PBEsol predicts that Cu1 Mn1 O1 S1 in Pm, no. 6 has a mean first-shell distance at the Mn site of 2.175 Å.
r2SCAN predicts that Mn2YNbO6 in Cc has a mean first-shell distance at the Mn site of 2.132 Å.